First-principles data

[r²SCAN+rVV10//rev-vdW-DF2] Si₂H₆(a) → SiH₃SiH₂(a) + H(a) on Si-terminated t-MoSi₂(112) predosed to a coverage of 7.3 O atoms/nm², periodic surface cell of 1.24 square nanometres (remark: the same calculation in rev-vdW-DF2 missed its lab check on clean surfaces' barriers; the surface itself rearranges; the layer rearranges into a lower form than its reference; the layer has a lower arrangement that the search missed; counts from the reactant's rearranged layer; may include a further rebuilding of the surface; a lower path may have been missed): activation energy from the adsorbed reactant = 0.39 eV, reverse barrier height, Eb,rev, from products at infinite separation on the surface = 1.32 eV
[optB88-vdW//rev-vdW-DF2] reaction Ti(N(CH3)2)2(NH2)* → Ti(N(CH3)2)(NH2)* + N(CH3)2* on N/Ti-terminated TiN(100) (remark: the same calculation in rev-vdW-DF2 missed its lab check): activation energy from the adsorbed reactant = 1.42 eV
[optB88-vdW//rev-vdW-DF2] NH* dissociation to H* and N* on the Mo(321) surface (remark: the same calculation in rev-vdW-DF2 missed its lab check): activation energy from the adsorbed reactant = 1.03 eV
[rev-vdW-DF2] SiCl₂F₂_ads → SiCl₂F_ads + F_ads on silicon-terminated TiSi₂(111) with the C54 structure (remark: this method missed its lab check; DFT didn't follow the whole path): activation energy from the adsorbed reactant = 0.67 eV, transition-state energy referenced to the vapor-phase reactant = 0.36 eV
[rev-vdW-DF2] reaction cyclo[CH(SiH2)CHCHCHCH]* → (Cp)* + SiH2* on Ni/Si-terminated NiSi(010) (axes b < a < c) (remark: this method missed its lab check): activation energy from the adsorbed reactant = 0.72 eV
[optB88-vdW//rev-vdW-DF2] decomposition of adsorbed CH₂CNCH₂ to adsorbed CH₂N and adsorbed CH₂C on Al-terminated θ-CuAl₂(001) (remark: the same calculation in rev-vdW-DF2 missed its lab check; the surface itself rearranges; the barrier may be too low, as DFT didn't follow the whole path): activation energy from the adsorbed reactant = 1.29 eV
[r²SCAN+rVV10//rev-vdW-DF2] elementary step MoOCl₂* → MoOCl* + Cl* on β-Mo₂N(001) (Mo/N termination) (remark: the same calculation in rev-vdW-DF2 missed its lab check): activation energy from the adsorbed reactant = 0.02 eV
[RPBE//rev-vdW-DF2] breakdown of CH₂CH(C)C(CCH)CHC already adsorbed on ruthenium (101̄5) into CH₂CHC(CCH)CHC* and adsorbed C: activation energy from the adsorbed reactant = 0.25 eV
[r²SCAN+rVV10//rev-vdW-DF2] the reaction Al(CH2CHCH2)(CH3)2* → Al(CH3)2* + CH2CHCH2* on Al/Ir-terminated IrAl(110) (remark: the same calculation in rev-vdW-DF2 missed its lab check): activation energy from the adsorbed reactant = 0.40 eV, transition-state energy referenced to the vapor-phase reactant = -2.83 eV
[r²SCAN+rVV10//rev-vdW-DF2] decomposition of adsorbed acetylacetonate to CH₃C(O)CC(CH₃)O* and H* over Ir(111), acac: acetylacetonate (remark: the same calculation in rev-vdW-DF2 missed its lab check): activation energy from the adsorbed reactant = 0.52 eV
[r²SCAN+rVV10//rev-vdW-DF2] CHNH* → CH* + NH* on Al/Ni-terminated NiAl(110) (remark: the same calculation in rev-vdW-DF2 missed its lab check): activation energy from the adsorbed reactant = 0.91 eV
[rev-vdW-DF2] the reaction CH3NCCH2* → CH2CNCH2* + H* on Si-terminated NiSi2(111) (remark: this method missed its lab check): activation energy from the adsorbed reactant = 1.15 eV, transition-state energy referenced to the vapor-phase reactant = -0.98 eV
[rev-vdW-DF2] the reaction CH3CH2CH2CH* → CH3CH2CH2C* + H* on Rh(111) (remark: this method missed its lab check): activation energy from the adsorbed reactant = 0.03 eV
[optB88-vdW//rev-vdW-DF2] Si₂Cl₆(ads) → SiCl₂SiCl₃(ads) + Cl(ads) on Si-terminated NbSi₂(101̄2) (remark: the same calculation in rev-vdW-DF2 missed its lab check): activation energy from the adsorbed reactant = 0.33 eV, transition-state energy referenced to the vapor-phase reactant = -0.34 eV
[RPBE//rev-vdW-DF2] the reaction CH3NH2* → CH3* + NH2* on Si-terminated IrSi(011) (axes b < a < c): activation energy from the adsorbed reactant = 1.98 eV, transition-state energy referenced to the vapor-phase reactant = 1.05 eV
[r²SCAN+rVV10//rev-vdW-DF2] the reaction AlH(acac)* → AlH* + acac* on Ni(111), acac: acetylacetonate (remark: the same calculation in rev-vdW-DF2 missed its lab check; only an estimate, as no saddle converged; further bonds break past the saddle): activation energy from the adsorbed reactant = 1.91 eV
[rev-vdW-DF2] CNC(CH₃)NC* → CNC(CH₂)NC* + H* on Co(0001) (remark: this method missed its lab check): activation energy from the adsorbed reactant = 1.38 eV
[r²SCAN+rVV10//rev-vdW-DF2] the reaction WO(OH)* → WO2* + H* on W(110) (remark: the same calculation in rev-vdW-DF2 missed its lab check): activation energy from the adsorbed reactant = 0.75 eV
[r²SCAN+rVV10//rev-vdW-DF2] the reaction HCHO* → HCO* + H* on Co/Si-terminated CoSi2(110) (remark: the same calculation in rev-vdW-DF2 missed its lab check): activation energy from the adsorbed reactant = 0.88 eV, transition-state energy referenced to the vapor-phase reactant = -1.30 eV
[r²SCAN+rVV10//rev-vdW-DF2] reaction C6H6* → cyclo[CCHCHCHCHCH]* + H* on Al-terminated Al3Ti(110) (remark: the same calculation in rev-vdW-DF2 missed its lab check): activation energy from the adsorbed reactant = 1.45 eV, transition-state energy referenced to the vapor-phase reactant = 0.93 eV
[RPBE//rev-vdW-DF2] the reaction Pt(MeCp)(CH2)(CH3)2* → Pt(MeCp)(CH3)2* + CH2* on Pt(111): activation energy from the adsorbed reactant = 0.26 eV
[rev-vdW-DF2] decomposition of surface-bound CH₃CH₂CH₂ to CH₃CH₂CH* and H* on Ru/Si-terminated CsCl-type RuSi (110) (remark: this method missed its lab check): activation energy from the adsorbed reactant = 0.69 eV
[r²SCAN+rVV10//rev-vdW-DF2] reaction CH₃NC(CH₃)NCH₂(a) → CH₂NC(CH₃)NCH₂(a) + H(a) on δ-Ni₂Si(100), Ni termination, b < a < c axis convention (remark: the same calculation in rev-vdW-DF2 missed its lab check): activation energy from the adsorbed reactant = 1.11 eV, transition-state energy referenced to the vapor-phase reactant = -2.00 eV
[r²SCAN+rVV10//rev-vdW-DF2] reaction Ta(N(CH3)2)2(NH2)* → Ta(N(CH3)2)(NH2)* + N(CH3)2* on N-terminated ε-TaN(10-11) (remark: the same calculation in rev-vdW-DF2 missed its lab check): activation energy from the adsorbed reactant = 0.74 eV
[r²SCAN+rVV10//rev-vdW-DF2] reaction cyclo[CH(Si)CHCHCHCH]* → (Cp)* + Si* on Si-terminated PtSi(011) (axes b < a < c) (remark: the same calculation in rev-vdW-DF2 missed its lab check): activation energy from the adsorbed reactant = 0.81 eV
[r²SCAN+rVV10//rev-vdW-DF2] Al(N(CH₃)₂)3Cl* → Al(N(CH₃)₂)2Cl* + N(CH₃)₂* on the Al/Co-terminated CoAl(110) surface (remark: the same calculation in rev-vdW-DF2 missed its lab check; the program warned about an electronic state; the slab's lower magnetic state isn't used): activation energy from the adsorbed reactant = 0.28 eV